Task: estimate the rev-vdW-DF2 with spin-orbit coupling result for 6-layer WS₂ stacked as AbA BcB CaC AbA CaC AbA (anion sites upper case, cation sites lower case) (sites lettered from the bottom, anions in capitals) (remark: not checked against measurements).
Answer: CBM weight on layer 5 from the bottom 4 % and CBM weight on layer 6 from the bottom 1 %